Simulation summary

Compound & Symmetry & System & Method & Remark & Workfunction [eV] \\
\hline
Sc2BiO (001) & #129 & slab thickness = 8.3 Å & HSEsol & - & 3.1 \\
Mg3Pd2Ag3 (10-10) & #189 & slab thickness = 18.8 Å & r2SCAN meta-GGA & - & 4.0 \\
TaSi2C3 & Cmc21 & (010) surface, 8.5 Å film & TASK & - & 4.2 \\
LaIr2Al3 (110) & #63 & slab thickness = 12.3 Å & GGA-PBEsol & - & 3.3 \\
Ta2Se & - & nanosheet & r2SCAN meta-GGA & - & 3.7 \\
Nb2V3Al & P63/mmc & (10-10) surface, 4.2 Å film & GGA-PBEsol & - & 3.7 \\
Hf4O & - & slab cut parallel to the (010) plane, about 14 Å thick, with tin in place of the outermost hafnium & r2SCAN meta-GGA & - & 4.4 \\
TiMn2O6 (10-10) & #162 & slab thickness = 16.5 Å & GGA-PBEsol & not the ground state & 5.4 \\
GdAl & - & (110) film, about 8 Å thick, with Mg for the outermost Al & GGA-PBEsol & - & 3.8 \\
Mg4IrCu2 & - & slab cut parallel to the (0001) plane, thickness t ≈ 14 Å (ordered-cell indices) & v2-sregTM & - & 3.4 \\
Ni8Ga2Sb & - & (001) film, about 11 Å thick (on the ordered crystal's own axes), with Pt for the outermost Ni & r2SCAN meta-GGA & - & 4.9 \\
Ga4NAs2Sb (100) & #121 & slab thickness = 5.5 Å & HSE06 hybrid DFT & - & 4.8 \\
LaIrSn3 (100) & #107 & slab thickness = 7.1 Å & HSE06 hybrid DFT & doubtful & 4.2 \\
Sc2SbTe & R3m & (11-20) surface, 6.0 Å film & MS0 & - & 3.8 \\
Zr3RhN & - & slab cut parallel to the (110) plane, thickness t ≈ 9 Å (ordered-cell indices) & OFR2 & - & 3.3 \\
Ti6Bi2N & - & slab cut parallel to the (0001) plane, thickness t ≈ 14 Å (ordered-cell indices) & MGGAC & - & 4.1 \\
RhZn2Ga (0001) & #194 & slab thickness = 11.9 Å & optB88-vdW & doubtful & 4.4 \\
rhombohedral LaNiO3 (11-20) & - & slab thickness = 10.8 Å & HSEsol & doubtful: this k-mesh is coarse for a metal & 5.9 \\
YRh2PdGa4 (11-20) & #166 & slab thickness = 8.4 Å & GGA-PBEsol & - & 4.4 \\
Sr2RhZn (11-20) & #160 & slab thickness = 8.6 Å & HSE06 hybrid DFT & - & 2.6 \\
Hf4C3N (110) & #123 & slab thickness = 9.2 Å & HSE06 hybrid DFT & - & 3.4 \\
cobalt digermanide (100) & #12 & slab thickness = 10.8 Å & SOGGA & - & 4.6 \\
AuBi & - & slab cut parallel to the (110) plane, about 10 Å thick, with copper in place of the outermost gold & HSE06 hybrid DFT & - & 4.2 \\
Hf2ZrCoCu2Al3 (010) & #38 & slab thickness = 5.6 Å & HSE06 hybrid DFT & - & 3.4 \\
TaMoTe4 & #31 & nanosheet, 2 layers thick & MS-PBEl & doubtful & 4.9 \\
Y8RuCu2 & - & slab cut parallel to the (110) plane, thickness t ≈ 10 Å (ordered-cell indices) & GGA-PBEsol & - & 3.0 \\
Ti2MoNi (110) & #123 & slab thickness = 6.6 Å & HSE06 hybrid DFT & - & 4.3 \\
Ba2SrFeO6 & I4/m & (100) surface, 11.8 Å film & GGA-PBEsol & - & 4.5 \\
La2Ir2Ni & Immm & (100) surface, 8.5 Å film & MS0 & - & 2.6 \\
YTi2Ru3 (110) & #123 & slab thickness = 6.6 Å & r2SCAN meta-GGA & - & 4.1 \\
TiSn3S2Se6 & #8 & nanosheet, 1-layer-thick film & rVV10 & - & 6.0 \\
Zr2N (10-10) & #164 & slab thickness = 14.1 Å & HSE06 hybrid DFT & - & 3.1 \\